Computed values

A substitutional silver impurity at the aluminum site in CuAu-I AlAs₂Ga (ordered phase of the alloy) was studied in DD-RSH-CAM (remark: this charge state isn't settled), where its shortest Ag–As bond length, q = -2 equals 2.53 Å and its Ag dopant offset from the lattice site at q = -2 equals 0.02 Å.